Compound	System	Functional	Remark	Calculated mean energy of the S p level in the gap (above the valence band edge) [eV]	Calculated bottom of the S p level in the gap (above the valence band edge) [eV]	Calculated top of the S p level in the gap (above the valence band edge) [eV]	Filling of the S p level in the gap [%]	Share on S of the S p level in the gap [%]
In₂O₃:S (Ia-3, [S] = 9.5×10²⁰ cm⁻³, 2.08% of O sites)	neutral dopants arranged periodically, fixed undoped r2SCAN cell, without spin-orbit interaction	HSE06 on r²SCAN geometries	not checked against measurements	0.52	0.51	0.54	100	29